At the r2SCAN+rVV10 level, the reaction GeCl4 → GeCl3* + Cl* on bare Si(100), with buckled dimers (p(2×2)) (1.18 nm² cell) (remark: not checked against measurements) shows a ΔEr for forming the adsorbed products from the non-interacting reactants of -3.24 eV.
According to ωB97M-V//ωB97X-D3(BJ), the reaction C2N2(g) + e⁻ → NCC⁻(g) + N(g) (parent molecule: cyanogen) (remark: not checked against measurements) has a minimum energy thermochemically required for the reaction at 0 K of 5.80 eV.
At the PBEsol ΔSCF on r2SCAN+rVV10 geometries level, a C atom (bonded to 3 H and C) of intact adsorbed EtCOOH on bare TiN(100) (coverage 0.86 per nm²) (remark: not checked against measurements; at best metastable, as a reacted form is lower; the hole is probably overscreened in this small cell; a charge-transfer final state, so the main line may lie higher) shows a C 1s CLS (reference: C bonded to 3 H and C in gas-phase C2H5CO2H, work function φ of the adsorbate-free surface added) of -1.40 eV.
At the r2SCAN+rVV10 level, the reaction RuO4 → RuO4* (between the inhibitors) at a full inhibitor layer of CF3COOH (bound by CF3COOH → C2O2F3* + ½ H2; 6.3 per nm²), less one molecule per cell, on clean Ru(0001) (1.57 nm² supercell) (remark: not checked against measurements; the inhibitors move aside, over an unknown barrier; the top may be a constrained point on the way into the layer) shows a TS energy relative to separated reactants of 0.35 eV and an Ea from the adsorbed state of 0.66 eV.
At the r2SCAN level, the V_Al–H complex in TiAlN2 (I41/amd) (remark: not checked against measurements; the lone vacancy reconstructs, with one Ti atom moved from its own site to a site of Al) shows a log₁₀(N_vac/N_host) for a trapped H fraction of 0.5 at T = 100 °C of -29.0, a log₁₀(N_vac/N_host) for a trapped H fraction of 0.5 at T = 400 °C of -16.2 and a log₁₀(N_vac/N_host) for a trapped H fraction of 0.5 at T = 800 °C of -10.2.
At the r2SCAN level, an O atom (bonded to 3 In and 1 Zn; 3.01 Å from the defect) at an O vacancy (charge 0; the missing O was bonded to 3 In; nearest metals In at 1.5 Å, In at 1.9 Å, In at 2.6 Å, In at 3.0 Å and In at 3.5 Å) in amorphous In-Ga-Zn oxide (In:Ga:Zn = 10:1:1) (remark: such values missed their lab check; a learned potential made the glass) shows a NQCC C_Q for ¹⁷O of -1.84 MHz and an asymmetry parameter η of the electric field gradient tensor of 0.68.
According to r2SCAN on HSE06 geometries, the point defect V_O in HZO (Pc) (polar orthorhombic phase, Hf and Zr in alternate (001) planes, charge +1, spin 1/2, on the O site with 1 Hf and 2 Zr at a mean 2.11 Å, about C1 symmetry, nucleus: Hf with 7 O at 2.04 to 2.27 Å, 6.48 Å from the atom with the most spin) (remark: the isotropic part lacks core polarization) has an isotropic hyperfine coupling constant of ¹⁷⁷Hf of 15.2 MHz and a ¹⁷⁷Hf dipolar HFC A_dip (A∥ = A_iso + 2A_dip) of 0.48 MHz.
According to HSE06 on r2SCAN geometries, an O atom (bonded to 1 In, 1 Ga and 1 Zn; 3.14 Å from the defect) at interstitial H (charge -1; as H on metal; nearest metals Zn at 1.7 Å, In at 2.2 Å, In at 2.2 Å, Ga at 2.9 Å and In at 3.3 Å) in amorphous InGaZnO4 of low density (4.75 g/cm³) (remark: such values missed their lab check; a learned potential made the glass; usually not the lowest form at this charge; includes a lasting rearrangement of the glass) has a NQCC C_Q for ¹⁷O of 4.59 MHz.
According to LDA, wurtzite ZnO with Mg on 33.3% of the cation sites ((0001) film at -3% biaxial strain, one quasi-random Zn32Mg16O48 cell, single domain) (remark: not checked against measurements) has a piezoelectric tensor component e33 of 1.05 C m⁻², a piezoelectric tensor component e31 of -0.80 C m⁻², a piezoelectric tensor component e15 of -0.65 C m⁻² and an e31,f piezoelectric coefficient of a substrate-clamped film of -1.27 C m⁻².
At the r2SCAN+rVV10 level, an orthorhombic (Pca2_1) Hf0.5Zr0.5O2(001) ferroelectric capacitor with Ti-terminated TiN(111) electrodes at zero bias (8 cation layers thick, ordered alloy, rock-salt TiN strained to match the film, abrupt interfaces, single domain, polarization referenced to cubic fluorite, 1/2 extra O per outermost cation at the top interface, polarization pointing toward that interface) (remark: not checked against measurements) shows a normal component of the electric field within the film (negative if directed against the polarisation) of -2.6 MV/cm.
According to r2SCAN+rVV10, polar orthorhombic (Pca21) Hf0.5Zr0.5O2 with C on 3.12% of the cation sites (stress-free, one quasi-random Zr16Hf15CO64 cell, single domain, axis 1 the long one and 3 along the polarization as counted from fluorite) (remark: not checked against measurements) has a stiffness coefficient C44 of 85 GPa, a stiffness coefficient C55 of 87 GPa and a stiffness coefficient C66 of 121 GPa.
According to r2SCAN, wurtzite GaN with Sc on 66.7% of the cation sites (stress-free, one quasi-random Sc32Ga16N48 cell, single domain) (remark: not checked against measurements) has a piezoelectric tensor component e33 of 5.10 C m⁻², a piezoelectric tensor component e31 of -0.89 C m⁻², a piezoelectric tensor component e15 of -0.03 C m⁻² and an e31,f piezoelectric coefficient of a substrate-clamped film of -5.17 C m⁻².
At the r2SCAN on r2SCAN+rVV10 geometries level, a C atom (bonded to 2 H, C and S) of intact adsorbed EtSH on Ir(111), with a quarter layer of O in fcc hollows (2×2) (coverage 0.98 per nm²) shows a Bader atomic charge q(C) in the electronic ground state of -0.10 e, a C Bader charge (core-hole state, incl. hole charge) of -1.10 e and a number of electrons gained by the adsorbate on core-hole formation from Bader analysis, which overestimates the charge transfer of 0.50.
According to HSE06 (partly with r2SCAN force constants) + T-matrix and Boltzmann transport, the point defect Li_Si in 4H-silicon carbide (4H, Si(k) site, neutral charge state, 3 unpaired electrons, defect concentration 1×10²⁰ cm⁻³) (remark: the same calculation in r2SCAN missed its lab check; leaves out scattering by the defect's spin or reorientation; the change in the bonds probably reaches beyond the atoms calculated; from a small supercell, whose images affect the defect strongly) has a mean phonon relaxation rate due to defect scattering at 2 THz of 0.72 ns⁻¹, a mean phonon relaxation rate due to defect scattering at 3 THz of 3.9 ns⁻¹, a mean phonon relaxation rate due to defect scattering at 4 THz of 14 ns⁻¹, a mean phonon relaxation rate due to defect scattering at 6 THz of 170 ns⁻¹, a mean phonon relaxation rate due to defect scattering at 8 THz of 160 ns⁻¹ and a mean phonon relaxation rate due to defect scattering at 12 THz of 110 ns⁻¹.
According to rev-vdW-DF2, Al(CH3)2 on Al/Ni-terminated NiAl(110) with 12.8 preadsorbed Al atoms/nm² (surface cell area 0.94 nm²) (remark: this method missed its lab check on clean surfaces; an adsorbed state may be short-lived) has a formation energy relative to Al(s), CH4(g) and H2(g) of 0.74 eV and a change in adsorbate binding energy from the clean surface (positive = weakened, negative = strengthened) of 0.53 eV.
At the r2SCAN level, an O atom (bonded to 1 Ga and 3 Zn at 1.86 to 2.10 Å) in amorphous In-Ga-Zn-O (In:Ga:Zn = 1:1:4) (defect-free, melt-quenched sample 2) (remark: such values missed their lab check; a learned potential made the glass; the sign means little, as η is near 1) shows a NQCC C_Q for ¹⁷O of -2.76 MHz and an asymmetry parameter η of the electric field gradient tensor of 0.96.